Calculated properties

D019 Fe₃Sn (space group No. 194) ((0001) plane strained biaxially by -1.2%) was studied in DFT-PBEsol, where its lowest zone-centre optic mode frequency (negative when imaginary) equals 109.6 cm^-1. Within TM, LiZrSe₂ (space group No. 164) is found to have a mean atomic volume of 19.5 Å³/atom. Within DFT-PBEsol, NaTlFe₂O₄ (space group No. 5) is found to have a magnetic moment per atom of 0.00 μB/atom. AgIn₃As₂Se₂ (space group No. 115) was studied in N12-SX, where its calculated Eg equals 0.47 eV. HfZrAl₂ (space group No. 38) was studied in DFT-PBEsol, where its lowest zone-centre optic mode frequency (negative when imaginary) equals 109.0 cm^-1, its electron-phonon coupling parameter equals 0.474 and its electron mean free path at 300 K equals 4.550 nm. Hg₅ZnS₂Te₄ (space group No. 156) was studied in M11, where its calculated min. direct gap equals 3.553 eV. TiRhAl4 (space group Cmmm) was studied in HISS+SOC, where its calculated Eg equals 0.00 eV. InGaNBi (space group No. 31) was studied in DFT-r2SCAN, where its lowest zone-centre optic mode frequency (negative when imaginary) equals 36.02 cm^-1.